{"formula": "Ba4Mn3O10 (barium manganese oxide)", "sg": "Cmce", "xc": "DFT (r2SCAN)", "shear modulus [GPa]": 57, "modulus of elasticity in tension [GPa]": 146}
{"formula": "intermetallic Mn3Ni5", "sg": "Cmmm", "xc": "DFT (r2SCAN)", "shear modulus [GPa]": 95, "modulus of elasticity in tension [GPa]": 241}
{"formula": "intermetallic NiCuAl", "sg": "Cmcm", "xc": "DFT (r2SCAN)", "shear modulus [GPa]": 65, "modulus of elasticity in tension [GPa]": 173}
{"formula": "fluorite-type CoSi2", "sg": "Fm-3m", "lab value": "Young's modulus 160 GPa", "xc": "DFT (r2SCAN)", "shear modulus [GPa]": 80, "modulus of elasticity in tension [GPa]": 211}
{"formula": "Sc4PtTe (scandium platinum telluride)", "sg": "Pnma", "xc": "DFT (r2SCAN)", "shear modulus [GPa]": 39, "modulus of elasticity in tension [GPa]": 101}
{"formula": "TaGa3Hg8Cu4S16", "sg": "I-4", "xc": "DFT (r2SCAN)", "shear modulus [GPa]": 20, "modulus of elasticity in tension [GPa]": 55}
{"formula": "KInTe2 (potassium indium telluride)", "sg": "I4/mcm", "xc": "r2SCAN+rVV10", "shear modulus [GPa]": 14, "modulus of elasticity in tension [GPa]": 35}
{"formula": "Pd13Ge2", "sg": "C2/m", "xc": "DFT (r2SCAN)", "shear modulus [GPa]": 37, "modulus of elasticity in tension [GPa]": 104}